Computed values

At the r2SCAN meta-GGA level, the (001) surface of Sr2PtAs2 (C2/m) shows an E_vac − E_F of 2.77 eV.
According to r2SCAN meta-GGA, the (101̄1) surface plane of ErFe₄B (P6/mmm) has an E_vac − E_F of 3.64 eV.